Q: What does HSE06 on r²SCAN geometries give for a Zn atom (bonded to 4 O; 3.10 Å from the defect) at an O vacancy (charge +2; the missing O was bonded to 2 In and 1 Zn; nearest metals In at 2.3 Å, In at 2.4 Å, Zn at 2.8 Å, In at 2.8 Å and In at 3.1 Å) in amorphous multicomponent oxide with In, Ga and Zn cations in a mole ratio of 2:1:2 (remark: such values missed their lab check; a learned potential made the glass)?
A: The C_Q (e²qQ/h) of ⁶⁷Zn is 29.3 MHz.

Q: What does DFT (r2SCAN) give for a Zn atom (bonded to 4 O; 2.41 Å from the defect) at an O vacancy holding two H (charge 0; as two H on metals; the missing O was bonded to 1 In, 1 Ga and 1 Zn; nearest metals Ga at 1.9 Å, Zn at 2.3 Å, In at 2.5 Å, Ga at 2.8 Å and Ga at 3.1 Å) in InGaZnO4 in the amorphous phase (remark: such values missed their lab check; a learned potential made the glass; includes a lasting rearrangement of the glass)?
A: The C_Q (e²qQ/h) of ⁶⁷Zn is -23.1 MHz and the EFG tensor asymmetry is 0.58.

Task: estimate the HSE06 on r²SCAN geometries result for a Zn atom (bonded to 5 O; 3.35 Å from the defect) at interstitial H (charge -1; as H on metal; nearest metals Zn at 1.7 Å, In at 1.9 Å, In at 2.8 Å, Zn at 3.0 Å and Zn at 3.2 Å) in amorphous In-Ga-Zn oxide (In:Ga:Zn = 3:1:2) (remark: such values missed their lab check; a learned potential made the glass; usually not the lowest form at this charge; includes a lasting rearrangement of the glass).
Answer: C_Q (e²qQ/h) of ⁶⁷Zn 26.1 MHz

Task: estimate the DFT (r2SCAN) result for a Zn atom (bonded to 3 O; 2.55 Å from the defect) at interstitial H (charge -1; as a hydroxyl; nearest metals Ga at 2.4 Å, Zn at 2.5 Å, In at 2.6 Å, Zn at 2.7 Å and Ga at 3.1 Å) in amorphous In-Ga-Zn oxide (In:Ga:Zn = 2:1:1) (remark: such values missed their lab check; a learned potential made the glass; metals trap two of the electrons, and in HSE06 such forms are almost never as stable as charge +1; includes a lasting rearrangement of the glass).
Answer: C_Q (e²qQ/h) of ⁶⁷Zn 33.0 MHz and EFG tensor asymmetry 0.60

Q: What does DFT (r2SCAN) give for a Zn atom (bonded to 4 O at 1.92 to 2.13 Å) in amorphous Ga-Zn oxide (Ga:Zn = 1:2) (defect-free, quenched sample 1) (remark: such values missed their lab check; a learned potential made the glass)?
A: The C_Q (e²qQ/h) of ⁶⁷Zn is 23.4 MHz and the EFG tensor asymmetry is 0.69.

Q: What does HSE06 on r²SCAN geometries give for a Zn atom (bonded to 4 O at 1.88 to 2.09 Å) in amorphous In-Ga-Zn oxide (In:Ga:Zn = 3:1:1) (defect-free, quenched sample 1) (remark: such values missed their lab check; a learned potential made the glass)?
A: The C_Q (e²qQ/h) of ⁶⁷Zn is 21.8 MHz.

Q: What does LAK on r²SCAN geometries give for a Zn atom (bonded to 4 O; 3.21 Å from the defect) at an O vacancy holding two H (charge 0; as two H on metals; the missing O was bonded to 4 In; nearest metals In at 2.1 Å, In at 2.2 Å, In at 2.6 Å, In at 2.6 Å and In at 3.3 Å) in amorphous multicomponent oxide with In, Ga and Zn cations in a mole ratio of 4:2:3 (remark: such values missed their lab check; a learned potential made the glass)?
A: The C_Q (e²qQ/h) of ⁶⁷Zn is -23.2 MHz.

Task: estimate the LAK on r²SCAN geometries result for a Zn atom (bonded to 4 O at 1.90 to 2.06 Å) (the higher in coupling of 2 such) in amorphous multicomponent oxide with In, Ga and Zn cations in a mole ratio of 1:1:4 (pristine structure from quench run 2) (remark: such values missed their lab check; a learned potential made the glass).
Answer: C_Q (e²qQ/h) of ⁶⁷Zn 19.6 MHz